DFT results

GeH4 on Si(100)-(2×1) bearing a NH2–H pair on every dimer in the same-side (non-alternating) arrangement along the row, not dissociated, surface concentration 0.85E14 cm-2 by r2SCAN+rVV10 -> shortest nonbonded distance from adsorbate Ge to surface H 3.00 Å, largest change in Ge-H bond length on adsorption 0.005 Å